| compound | symmetry | method | result |
|---|---|---|---|
| orthorhombic La2PuO6 | Immm | r2SCAN meta-GGA | electron effective mass along a 2.1 m₀; m_e* along b 2.2 m₀; electron effective mass along c 2.7 m₀ |
| trigonal Ba3MnTa2O9 (barium manganese tantalate) | P-3m1 | r2SCAN+U | electron eff. mass (ab plane) 0.96 m₀; electron effective mass along c 1.7 m₀ |
| MoMn2P12 | C2/c | r2SCAN meta-GGA | m_e* along b 0.51 m₀; m_e* (6° from a*) 0.71 m₀; electron mass 6° off the c-axis 2.9 m₀ |
| rhombohedral Y4Si3S12 | R3c | r2SCAN meta-GGA | electron eff. mass (ab plane) 5.7 m₀; electron effective mass along c 0.65 m₀ |
| orthorhombic Na2PuCl5 | Cmcm | r2SCAN+rVV10 | electron effective mass along a 5.7 m₀; electron effective mass along c 20 m₀ |
| NaTiGe(PO4)3 | R-3 | r2SCAN meta-GGA | electron eff. mass (ab plane) 36 m₀ |
| gamma′-vanadium(V) oxide | - | r2SCAN meta-GGA | m_e* along b 0.82 m₀; electron effective mass along c 3.7 m₀; electron effective mass along a 4.9 m₀ |
| rhombohedral Tl3Sc3US8 | R-3m | r2SCAN+rVV10 | electron eff. mass (ab plane) 5.8 m₀; electron effective mass along c 22 m₀ |
| Li2Hg2TeO6 | C2/m | r2SCAN meta-GGA | conduction-band effective mass at 20° from [10−1] 0.43 m₀; m_e* along b 0.80 m₀; m_e* (21° from a*) 1.1 m₀ |
| triclinic C2O3F6 | P-1 | r2SCAN+rVV10 | conduction-band effective mass at 7° from the a axis 3.4 m₀; electron mass 11° off the c-axis 17 m₀ |
| hexagonal BaGa2O4 (barium gallate) | P63 | r2SCAN meta-GGA | electron eff. mass (ab plane) 0.38 m₀; electron effective mass along c 0.42 m₀ |
| monoclinic PbGeI4 | C2/m | r2SCAN+rVV10 | m_e* along b 0.25 m₀; electron effective mass along c 0.31 m₀; effective mass of electrons normal to the (100) plane 2.6 m₀ |
| RaSc2F8 | C2 | r2SCAN meta-GGA | m_e* along b 5.8 m₀; electron effective mass along c 12 m₀ |
| monoclinic KTlMnBr4 | P21/m | r2SCAN+U+rVV10 | electron effective mass at 7° from c* 0.88 m₀; conduction-band effective mass at 7° from the a axis 1.2 m₀; m_e* along b 1.4 m₀ |
| orthorhombic GaCrTe3 | Pnma | r2SCAN+rVV10 | electron effective mass along a 0.73 m₀; m_e* along b 0.91 m₀; electron effective mass along c 2.3 m₀ |
| monoclinic SrCa2MnBr8 | P2/m | r2SCAN+U+rVV10 | m_e* along b 2.5 m₀; conduction-band effective mass at 9° from [10−1] 6.2 m₀; conduction-band effective mass at 6° from [101] 11 m₀ |
| monoclinic Na2Li2NiTeO6 | C2 | r2SCAN+U | m_e* (16° from a*) 0.49 m₀; m_e* along b 0.55 m₀; electron mass 16° off the c-axis 0.57 m₀ |
| monoclinic Na3La2PuTe6 | C2/m | r2SCAN+rVV10 | m_e* along b 8.7 m₀ |
| rhombohedral Sr3Sb2Te2S4 | R-3m | r2SCAN+rVV10 | electron eff. mass (ab plane) 0.18 m₀; electron effective mass along c 4.5 m₀ |
| WS8Cl6 | P-1 | r2SCAN+rVV10 | electron effective mass m_e* (11° off the b-axis) 8.3 m₀; conduction-band effective mass at 11° from the a axis 9.2 m₀ |
| monoclinic RbLaPtO3 | C2/m | r2SCAN meta-GGA | m_e* along b 0.14 m₀; electron effective mass along a 3.5 m₀ |
| trigonal ordered Cs1.5K0.5TlH3 | P-3m1 | r2SCAN+rVV10 | electron eff. mass (ab plane) 0.38 m₀; electron effective mass along c 0.43 m₀ |
| KGdNiO3 | Cmcm | r2SCAN+U | electron effective mass along a 3.1 m₀; electron effective mass along c 16 m₀; m_e* along b 39 m₀ |
| orthorhombic NiCO3 (nickel(II) carbonate) | Pnma | r2SCAN+U | electron effective mass along c 12 m₀; electron effective mass along a 18 m₀; m_e* along b 28 m₀ |